r2SCAN meta-GGA predicts that an In atom (bonded to 5 O; 3.22 Å from the defect) at interstitial H (charge -1; as a hydroxyl; nearest metals In at 2.6 Å, In at 2.7 Å, In at 3.0 Å, In at 3.1 Å and In at 3.2 Å) in amorphous In2O3 (remark: not checked against measurements; a learned potential made the glass; it may ionize in a larger cell; metals trap two of the electrons, and in HSE06 such forms are almost never as stable as charge +1; includes a lasting rearrangement of the glass; without the cell's charged background, about 0.2 eV higher per unit of positive charge; with the core hole its sign may differ) has an In 1s binding energy shift in the initial-state approximation, relative to the In mean in the pristine film of -0.28 eV and an initial-state chemical shift of the In 1s XPS binding energy from the same atom's defect-free value of -0.34 eV. r2SCAN meta-GGA gives an In atom (bonded to 5 O; 3.90 Å from the defect) at an O vacancy holding two H (charge +2; as one H on metal and a hydroxyl; the missing O was bonded to 2 In, 1 Ga and 1 Zn; nearest metals Zn at 2.0 Å, Ga at 2.1 Å, In at 2.6 Å, In at 2.7 Å and Ga at 3.3 Å) in low-density amorphous InGaZnO4 (4.75 g/cm³) (remark: not checked against measurements; a learned potential made the glass; without the cell's charged background, about 0.2 eV higher per unit of positive charge; with the core hole its sign may differ) an In 1s binding energy shift in the initial-state approximation, relative to the In mean in the pristine film of -0.11 eV and an initial-state chemical shift of the In 1s XPS binding energy from the same atom's defect-free value of 0.16 eV. r2SCAN meta-GGA gives an In atom (bonded to 6 O; to 5 O without the defect; 2.71 Å from the defect) at interstitial H (charge -1; as a hydroxyl; nearest metals Zn at 2.6 Å, In at 2.7 Å, In at 2.7 Å, In at 2.8 Å and Zn at 3.0 Å) in amorphous 2:1:2 indium-gallium-zinc oxide (remark: not checked against measurements; a learned potential made the glass; metals trap two of the electrons, and in HSE06 such forms are almost never as stable as charge +1; includes a lasting rearrangement of the glass; without the cell's charged background, about 0.2 eV higher per unit of positive charge; with the core hole its sign may differ) an In 1s binding energy shift in the initial-state approximation, relative to the In mean in the pristine film of -0.34 eV and an initial-state chemical shift of the In 1s XPS binding energy from the same atom's defect-free value of -0.55 eV. r2SCAN meta-GGA gives an In atom (bonded to 5 O; to 6 O without the defect; 2.46 Å from the defect) at an O vacancy holding one H (charge -1; as H on metal; the missing O was bonded to 2 In, 1 Ga and 1 Zn; nearest metals Zn at 1.8 Å, In at 1.8 Å, Zn at 2.5 Å, In at 2.7 Å and In at 3.5 Å) in amorphous 4:1:1 indium-gallium-zinc oxide (remark: not checked against measurements; a learned potential made the glass; it may ionize in a larger cell; metals trap two of the electrons, and in HSE06 such forms are almost never as stable as charge +1; without the cell's charged background, about 0.2 eV higher per unit of positive charge; with the core hole its sign may differ) an In 1s binding energy shift in the initial-state approximation, relative to the In mean in the pristine film of -0.18 eV and an initial-state chemical shift of the In 1s XPS binding energy from the same atom's defect-free value of -0.01 eV. r2SCAN meta-GGA gives an In atom (with a share of the trapped electrons; neighbours O at 2.11, 2.15, 2.27 and 2.45 Å; nearest metal Ga at 2.71 Å; 1.77 Å from the defect) at an O vacancy holding one H (charge -1; as H on metal; the missing O was bonded to 1 In, 1 Ga and 1 Zn; nearest metals Ga at 1.4 Å, In at 1.8 Å, Zn at 2.2 Å, In at 3.2 Å and Zn at 3.3 Å) in amorphous In-Ga-Zn oxide (In:Ga:Zn = 4:2:3) (remark: not checked against measurements; a learned potential made the glass; it may ionize in a larger cell; metals trap two of the electrons, and in HSE06 such forms are almost never as stable as charge +1; without the cell's charged background, about 0.2 eV higher per unit of positive charge; with the core hole its sign may differ) an In 1s binding energy shift in the initial-state approximation, relative to the In mean in the pristine film of 0.07 eV and an initial-state chemical shift of the In 1s XPS binding energy from the same atom's defect-free value of 0.27 eV. r2SCAN meta-GGA gives an In atom (with a share of the trapped electrons; neighbours O at 2.17, 2.18, 2.24, 2.34 and 2.48 Å; nearest metal In at 2.77 Å; 2.74 Å from the defect) at interstitial H (charge -1; as a hydroxyl; nearest metals Ga at 2.4 Å, Ga at 2.7 Å, In at 2.7 Å, Ga at 2.9 Å and Ga at 3.6 Å) in In-Ga-O in the amorphous phase (In:Ga at. ratio 1:5) (remark: not checked against measurements; a learned potential made the glass; metals trap two of the electrons, and in HSE06 such forms are almost never as stable as charge +1; includes a lasting rearrangement of the glass; without the cell's charged background, about 0.2 eV higher per unit of positive charge; with the core hole its sign may differ) an In 1s binding energy shift in the initial-state approximation, relative to the In mean in the pristine film of 0.37 eV and an initial-state chemical shift of the In 1s XPS binding energy from the same atom's defect-free value of 0.50 eV. r2SCAN meta-GGA gives an In atom (bonded to 6 O; 2.64 Å from the defect) at interstitial H (charge -1; as a hydroxyl; nearest metals Ga at 2.3 Å, In at 2.6 Å, Ga at 2.7 Å, In at 3.0 Å and Ga at 3.5 Å) in amorphous In-Ga oxide (In:Ga = 2:1) (remark: not checked against measurements; a learned potential made the glass; it may ionize in a larger cell; metals trap two of the electrons, and in HSE06 such forms are almost never as stable as charge +1; includes a lasting rearrangement of the glass; without the cell's charged background, about 0.2 eV higher per unit of positive charge; with the core hole its sign may differ) an In 1s binding energy shift in the initial-state approximation, relative to the In mean in the pristine film of 0.49 eV and an initial-state chemical shift of the In 1s XPS binding energy from the same atom's defect-free value of 0.19 eV. r2SCAN meta-GGA predicts that an In atom (with a share of the trapped electrons; neighbours O at 2.12, 2.16, 2.19 and 2.48 Å; nearest metal Zn at 2.58 Å; 1.81 Å from the defect) at an O vacancy (charge 0; the missing O was bonded to 3 In and 1 Zn; nearest metals In at 1.8 Å, Zn at 1.8 Å, In at 2.2 Å, In at 2.9 Å and Zn at 3.7 Å) in amorphous 1:1:2 indium-gallium-zinc oxide (remark: not checked against measurements; a learned potential made the glass; with the core hole its sign may differ) has an In 1s binding energy shift in the initial-state approximation, relative to the In mean in the pristine film of 0.48 eV and an initial-state chemical shift of the In 1s XPS binding energy from the same atom's defect-free value of 0.26 eV. r2SCAN meta-GGA predicts that an In atom (neighbours O at 2.11, 2.20, 2.22, 2.25 and 2.32 Å; H at 1.89 Å; nearest metal In at 3.12 Å; 1.89 Å from the defect) at an O vacancy holding two H (charge +2; as one H on metal and a hydroxyl; the missing O was bonded to 3 In and 1 Zn; nearest metals In at 2.0 Å, In at 2.5 Å, In at 2.6 Å, Zn at 2.6 Å and In at 3.6 Å) in amorphous 5:1:3 indium-gallium-zinc oxide (remark: not checked against measurements; a learned potential made the glass; without the cell's charged background, about 0.2 eV higher per unit of positive charge; with the core hole its sign may differ) has an In 1s binding energy shift in the initial-state approximation, relative to the In mean in the pristine film of 0.22 eV and an initial-state chemical shift of the In 1s XPS binding energy from the same atom's defect-free value of 0.30 eV. r2SCAN meta-GGA gives an In atom (bonded to 6 O; to 5 O without the defect; 3.55 Å from the defect) at interstitial H (charge -1; as a hydroxyl; nearest metals In at 2.6 Å, Zn at 2.6 Å, In at 2.7 Å, In at 2.8 Å and Zn at 2.9 Å) in amorphous 10:1:1 indium-gallium-zinc oxide (remark: not checked against measurements; a learned potential made the glass; it may ionize in a larger cell; metals trap two of the electrons, and in HSE06 such forms are almost never as stable as charge +1; without the cell's charged background, about 0.2 eV higher per unit of positive charge; with the core hole its sign may differ) an In 1s binding energy shift in the initial-state approximation, relative to the In mean in the pristine film of 0.41 eV and an initial-state chemical shift of the In 1s XPS binding energy from the same atom's defect-free value of 0.03 eV. r2SCAN meta-GGA predicts that an In atom (bonded to 6 O; 3.85 Å from the defect) at an O vacancy holding two H (charge 0; as two H on metals; the missing O was bonded to 1 Ga and 3 Zn; nearest metals Ga at 1.8 Å, Zn at 2.0 Å, Zn at 2.2 Å, Zn at 2.2 Å and Ga at 3.0 Å) in amorphous 1:3:2 indium-gallium-zinc oxide (remark: not checked against measurements; a learned potential made the glass; with the core hole its sign may differ) has an In 1s binding energy shift in the initial-state approximation, relative to the In mean in the pristine film of -0.09 eV and an initial-state chemical shift of the In 1s XPS binding energy from the same atom's defect-free value of 0.21 eV. r2SCAN meta-GGA gives an In atom (bonded to 4 O and 2 H; to 5 O without the defect; 1.84 Å from the defect) at an O vacancy holding two H (charge 0; as two H on metals; the missing O was bonded to 1 In, 1 Ga and 2 Zn; nearest metals In at 1.9 Å, Ga at 2.0 Å, Zn at 2.1 Å, Zn at 2.2 Å and Zn at 3.6 Å) in amorphous In-Ga-Zn oxide (In:Ga:Zn = 2:1:1) (remark: not checked against measurements; a learned potential made the glass; with the core hole its sign may differ) an In 1s binding energy shift in the initial-state approximation, relative to the In mean in the pristine film of 0.22 eV and an initial-state chemical shift of the In 1s XPS binding energy from the same atom's defect-free value of 0.20 eV.